We ran rSCAN on the Si_{Nb} defect in L12 NbRu₃ (doped with 25% silicon) and found that its density of states N(E) averaged over approximately E_F ± 0.4 eV is 1.014 states/eV per atom.

We ran r²SCAN on In₃Al₂Sb₅ (11-20) (space group R3m, rhombohedral) (9.0 Å thick film) and found that its ionization potential is 4.94 eV.

We ran PBEsol+U on the Re_{Zn} defect in zinc-blende ZnS (doped with 25% rhenium) (remark: doubtful: the moment doesn't fit the electron count, so bands are partly filled on this k-mesh) and found that its total magnetic moment per cell is 0.760 μB and its largest local magnetic moment (spin contribution) is 0.340 μB.

We ran r²SCAN+D3(BJ) on a 2D sheet of TiPtSe₄ (space group C2/m, monoclinic) (2 layers thick) and found that its calculated energy band gap is 0.64 eV.

We ran r²SCAN on Zr₄Ta₂SiC₄ (space group C2/m, monoclinic) and found that its bulk modulus is 182 GPa.

When SmCu₂Si₂ (space group C2/m, monoclinic) is calculated with GGA-PBEsol, the cell parameter a is 5.676 angstrom, the length of lattice vector b is 9.806 angstrom and the unit cell dimension c is 4.015 angstrom.

When BaSr₃Si₈ (space group P-3m1, trigonal) is calculated with PET-MAD-S 1.6 (machine-learned potential), the elastic constant C44 is 46.54 GPa, the maximum phonon frequency at Γ (simulation cell) is 408.9 1/cm, the mixing enthalpy with respect to P-3m1 BaSi₂ and P-3m1 SrSi₂ is 3.310 meV per atom, the VRH Poisson's ratio is 0.247, the longitudinal sound velocity v_l (polycrystalline) is 5.138 km s⁻¹ and the polycrystalline transverse sound velocity is 2.976 km s⁻¹.

We ran r²SCAN on a neutral Sc vacancy in YScCu (space group P31m) (27-atom cell, from the pure elements) and found that its formation enthalpy is 1.77 eV.

We ran r²SCAN on In substituting for Ge (site 1 of 2) in Al2Ge2O7 (space group P21/m) (1 in 8) (remark: doubtful) and found that its calculated largest E_g near the Fermi energy is 2.303 eV.

When GdBi (space group Fm-3m) is calculated with CHGNet 0.3.0 (machine-learned potential), the atomic volume is 32.7 A^3/atom.

When Au substituting for Pt in SrPt4Ge12 (space group Im-3) (25% Au) is calculated with HSE (remark: doubtful: the average over energy may be far from the value at the Fermi level itself, and can even change the other way), the density of states N(E) averaged over approximately E_F ± 0.4 eV is 0.384 states/eV per atom.

We ran r²SCAN on the As_{Se} defect in LiCu₂TaSe₄ (space group P-42m, tetragonal) (1-in-16 replacement) and found that its cell parameter a is 5.666 angstrom, its unit cell dimension c is 6.249 angstrom, its average bond length at the dopant site (4 nearest neighbors) is 2.495 angstrom and its relative change in mean atomic volume is 0.162 %.

When the (110) surface of IrNi3 (space group P4/mmm) (7.3 Å film) is calculated with GGA-PBEsol, the surface formation energy is 2.75 J/m².

We ran GGA-PBEsol on the (100) surface of Co2Ge3O8 (space group C2/m) (4.8 Å film) and found that its work function is 5.27 eV.

When C15 ZrMo₂ is calculated with DFT-LDA, the optical reflectance for 589 nm light is 66.95 %, the optical constant n at 589 nm is 4.228, the Im(ñ) at 589 nm is 4.883, the optical constant n at 193 nm is 0.914 and the Im(ñ) at 193 nm is 2.761.

When a (001) film of IrPt (about 8 Å thick, with Co for the outermost Ir) is calculated with DFT-LDA, the magnetic moment is 0.54 μB per atom.